Simulation summary

Q: What does r²SCAN + SOC give for p-type transport in SrSnS2 (No. 8) (remark: The undoped crystal's own electrons and holes change the coefficient by 10 μV/K or more up to 10¹⁸ per cm³ at 900 K, and the second set's often at heavier doping and lower temperature too. Those values hang on the gap, and on giving electrons and holes the same relaxation time. r2SCAN usually makes a gap too narrow. HSE06 gives these bands a gap of 0.82 eV)?
A: The absolute Seebeck coefficient S(T = 600 K) at doping level N = 1e+18 cm⁻³ is 445 μV K⁻¹, the absolute Seebeck coefficient S(T = 600 K) at doping level N = 1e+19 cm⁻³ is 254 μV K⁻¹ and the absolute Seebeck coefficient S(T = 600 K) at doping level N = 1e+20 cm⁻³ is 110 μV K⁻¹.

Task: estimate the r2SCAN result for KNaEuTaO5 (No. 129) (for T = 300 K).
Answer: phonon thermal conductivity in the a direction inside one 100 nm grain 2.6 W m⁻¹ K⁻¹, intragranular κ_lat along the b axis (grain size 100 nm) 2.6 W m⁻¹ K⁻¹ and lattice thermal conductivity κ_L of an individual 100 nm crystallite along the c axis 1.6 W m⁻¹ K⁻¹

Task: estimate the r2SCAN result for RhNbO4 (No. 109).
Answer: lattice vibrational free energy at 50 K 73 meV per atom, lattice vibrational free energy at 100 K 72 meV per atom, lattice vibrational free energy at 200 K 65 meV per atom, lattice vibrational free energy at 298 K 51 meV per atom, lattice vibrational free energy at 600 K -27 meV per atom and lattice vibrational free energy at 1000 K -185 meV per atom

Q: What does r²SCAN+U give for MnHfO4 (P2/c) (at 600 K)?
A: The lattice thermal conductivity is 2.4 W m⁻¹ K⁻¹, the lattice thermal conductivity without isotope scattering is 2.4 W m⁻¹ K⁻¹, the polycrystalline lattice thermal conductivity (100 nm grain size) is 2.2 W m⁻¹ K⁻¹, the lattice thermal diffusivity is 0.65 mm²/s, the volumetric heat capacity at constant volume is 3.69 MJ/(m³ K) and the heat-capacity-weighted anharmonic linewidth-to-frequency ratio in percent is 4.9.